DFT results

compound & case & functional & remark & result \\
\hline
TiN(111), with a full layer of O in the places of the next N, and H on one O in three & reaction O-H* + HfCl4 → O-HfCl3* + HCl at a full inhibitor layer of trimethoxy(propyl)silane (bound by Si(nPr)(OMe)3 + H* → SiC5H13O2* + CH4O; 1.8 per nm²), less one molecule per cell,, 1.62 nm² cell & rev-vdW-DF2//r2SCAN+rVV10 & not checked against measurements & transition-state energy relative to the separated reactants -0.73 eV; energy barrier with respect to the adsorbed state 0.57 eV; ΔETS = ETS(with inhibitor) − ETS(without inhibitor), best site on each surface 0.16 eV; ΔEr for forming the adsorbed products from the non-interacting reactants -1.51 eV; ΔE, separated reactants → separated products -1.19 eV \\
Sc-doped wurtzite AlN with Sc on 25% of cation sites, confined to alternate (0001) planes & no applied stress, Al36Sc12N48 supercell, polarization reversed uniformly by way of the layered hexagonal phase & LDA & - & Ps = ΔP/2 along the c axis 119.6 μC/cm² \\
reaction CH2CHCH* → C2H2* + CH2* on Si-terminated IrSi(011) (axes b < a < c) & - & r2SCAN+rVV10//rev-vdW-DF2 & not checked against measurements & reaction energy E_rxn, non-interacting separate adsorbates 0.43 eV \\
the gas-phase ion-pair formation e⁻ + GeFCl → GeF⁺ + Cl⁻ + e⁻ & - & PBE0-D3(BJ)//ωB97X-D3(BJ) & not checked against measurements & thermodynamic threshold energy at 0 K 8.27 eV \\
indium zinc oxide (amorphous, 1 In per 2 Zn) & Zn atom (bonded to 5 O at 1.98 to 2.20 Å), melt-quench model no. 2, without defects & r2SCAN with semicore states & such values missed their lab check; a learned potential made the glass; the sign means little, as η is near 1 & ⁶⁷Zn quadrupolar coupling constant C_Q 14.2 MHz \\
gas-phase dissociation Nb(NtBu)F2⁻ → Nb(NtBu)F⁻ + F & - & ωB97M-V//ωB97X-D3(BJ) & not checked against measurements; a ground state's spin is unsure & ΔE of dissociation at 0 K 6.54 eV \\
glassy InGaZnO4 & O atom (bonded to 3 In; 3.17 Å from the defect) at an O vacancy holding one H (charge +1; as H on metal; the missing O was bonded to 2 In and 1 Ga; nearest metals Ga at 1.8 Å, In at 2.2 Å, In at 3.0 Å, Ga at 3.7 Å and Ga at 3.7 Å) & r2SCAN & such values missed their lab check; a learned potential made the glass; the sign means little, as η is near 1 & ¹⁷O C_Q 4.19 MHz; ηQ 0.94 \\
gallium zinc oxide (amorphous, 1 Ga per 2 Zn) & O vacancy (charge +1; the missing O was bonded to 4 Zn; nearest metals Zn at 1.7 Å, Zn at 2.1 Å, Zn at 2.1 Å, Zn at 2.6 Å and Zn at 3.2 Å) & LAK on r2SCAN geometries & not checked against measurements; a learned potential made the glass; this form is never the stable one in HSE06 & rms width of the whole ESR spectrum from In, Ga and H hyperfine coupling 4.8 mT; second-moment width √M2 of the full In, Ga and H ESR hyperfine envelope omitting the nucleus with the largest share of M2 1.7 mT; normalized participation ratio of the spin density (~160-atom cell) 0.067 \\